According to TASK, Al₂B₄N₃P₃ in C222 has a calculated min. direct gap of 1.102 eV.

According to SevenNet-l3i5 (machine-learned potential), MgFePt2 in P4/mmm (+0.5% biaxial strain in the (001) plane) (remark: doubtful: it relaxed to a cell whose proportions differ from the given one's by over 8%) has an average volume per atom of 14.4 Å³ per atom.

At the r2SCAN level, Ga₃PAsSb in C222 shows an E_f of -0.36 eV atom⁻¹.

According to r2SCAN, NbTiC2 in P4/mmm has a phonon contribution to the basal-plane electrical resistivity at 300 K of 18.77 μΩ·cm, a c-axis ρ_e-ph at 300 K of 16.75 μΩ·cm, an e-ph coupling constant of 0.575 and an electron MFP at 300 K of 5.668 nm.